DFT results

Within HSE06 hybrid DFT, triclinic Y<sub>6</sub>O<sub>5</sub>F<sub>8</sub> in P1, #1 is found to have a theoretical smallest direct gap of 6.57 eV and a theoretical band gap with SOC of 6.56 eV.

tetragonal Tl<sub>3</sub>Zn<sub>2</sub>Cl<sub>2</sub>F<sub>5</sub> in I4/mmm, #139 was studied in r²SCAN+rVV10, where its theoretical smallest direct gap equals 3.46 eV and its theoretical band gap with SOC equals 2.94 eV.

Y3OsO7 in C2221 was studied in r2SCAN meta-GGA, where its theoretical smallest direct gap equals 1.19 eV and its theoretical band gap with SOC equals 0.78 eV.

Within HSE06 hybrid DFT, monoclinic CsCeCr<sub>2</sub>O<sub>8</sub> in C2/m, #12 is found to have a theoretical smallest direct gap of 1.92 eV.

monoclinic LiGaW<sub>2</sub>O<sub>8</sub> in P2/c, #13 was studied in HSE06 hybrid DFT, where its theoretical smallest direct gap equals 4.75 eV, its theoretical band gap with SOC equals 4.70 eV and its theoretical direct band gap with SOC equals 4.74 eV.

Within r2SCAN meta-GGA, CsLiSi2O5 in P21 is found to have a theoretical smallest direct gap of 5.67 eV.

orthorhombic ErScS<sub>3</sub> in Pnma, #62 was studied in HSE06 hybrid DFT (remark: 4f levels left out), where its theoretical smallest direct gap equals 2.96 eV.

Within HSE06 hybrid DFT, monoclinic PaO(OH)Se in P2<sub>1</sub>/m, #11 is found to have a theoretical smallest direct gap of 1.29 eV, a theoretical band gap with SOC of 0.95 eV and a theoretical direct band gap with SOC of 1.01 eV.

tetragonal RbKNa<sub>2</sub>S<sub>2</sub> in P4mm, #99 was studied in HSE06 hybrid DFT, where its theoretical smallest direct gap equals 3.55 eV and its theoretical band gap with SOC equals 3.47 eV.

Within HSE06 hybrid DFT, Pb3Te2At2 in C2/m is found to have a theoretical smallest direct gap of 1.54 eV, a theoretical band gap with SOC of 0.60 eV and a theoretical direct band gap with SOC of 0.66 eV.

Within HSE06 hybrid DFT, cubic Cs<sub>3</sub>SbO<sub>3</sub> in P2<sub>1</sub>3, #198 is found to have a theoretical smallest direct gap of 4.29 eV, a theoretical band gap with SOC of 4.24 eV and a theoretical direct band gap with SOC of 4.26 eV.

rhombohedral Ra<sub>4</sub>ZrRu<sub>3</sub>O<sub>12</sub> in R-3m, #166 was studied in HSE06 hybrid DFT, where its theoretical smallest direct gap equals 1.44 eV.

tetragonal indium antimonate in I4<sub>1</sub>md, #109 was studied in HSE06 hybrid DFT, where its theoretical smallest direct gap equals 2.21 eV, its theoretical band gap with SOC equals 2.21 eV and its theoretical direct band gap with SOC equals 2.21 eV.

Cs3VF6 in R-3m was studied in HSE06 hybrid DFT, where its theoretical smallest direct gap equals 3.74 eV.

monoclinic NaNi<sub>2</sub>(SeO<sub>4</sub>)<sub>2</sub>(OH)·H<sub>2</sub>O in Cm, #8 was studied in HSE06 hybrid DFT, where its theoretical smallest direct gap equals 4.69 eV.

Within HSE06 hybrid DFT, cubic PuHfF<sub>6</sub> in Fm-3m, #225 is found to have a theoretical smallest direct gap of 0.61 eV.

Within HSE06 hybrid DFT, rhombohedral Na<sub>2</sub>CuRhCl<sub>6</sub> in R3, #146 is found to have a theoretical smallest direct gap of 2.24 eV and a theoretical band gap with SOC of 1.91 eV.

monoclinic Rb<sub>3</sub>HBrCl in P2<sub>1</sub>/m, #11 was studied in HSE06 hybrid DFT, where its theoretical smallest direct gap equals 4.51 eV and its theoretical band gap with SOC equals 4.38 eV.

monoclinic KNa<sub>2</sub>GdI<sub>6</sub> in C2, #5 was studied in r²SCAN+rVV10, where its theoretical smallest direct gap equals 2.77 eV and its theoretical band gap with SOC equals 2.19 eV.

monoclinic C<sub>3</sub>H<sub>10</sub>Br<sub>3</sub>NSn in P2<sub>1</sub>, #4 was studied in HSE06 hybrid DFT, where its theoretical smallest direct gap equals 3.22 eV, its theoretical band gap with SOC equals 2.99 eV and its theoretical direct band gap with SOC equals 2.99 eV.

monoclinic Li<sub>3</sub>Pm<sub>2</sub>YTe<sub>6</sub> in C2/m, #12 was studied in r²SCAN+rVV10 (remark: 4f levels left out), where its theoretical smallest direct gap equals 1.74 eV, its theoretical band gap with SOC equals 0.85 eV and its theoretical direct band gap with SOC equals 1.66 eV.

Within HSE06 hybrid DFT, monoclinic SbNH<sub>3</sub>F<sub>6</sub> in C2/c, #15 is found to have a theoretical smallest direct gap of 7.52 eV, a theoretical band gap with SOC of 7.48 eV and a theoretical direct band gap with SOC of 7.53 eV.

monoclinic RbKPoSe<sub>4</sub> in Cm, #8 was studied in HSE06 hybrid DFT, where its theoretical smallest direct gap equals 1.80 eV, its theoretical band gap with SOC equals 1.48 eV and its theoretical direct band gap with SOC equals 1.73 eV.

Within GW (G0W0@r²SCAN), cubic MgHg<sub>3</sub>S<sub>4</sub> in P-43m, #215 is found to have a theoretical smallest direct gap of 1.48 eV, a quasiparticle renormalization factor Z at the VBM of 0.74, a Z<sub>CBM</sub> of 0.78, a theoretical band gap with SOC of 1.44 eV and a theoretical direct band gap with SOC of 1.44 eV.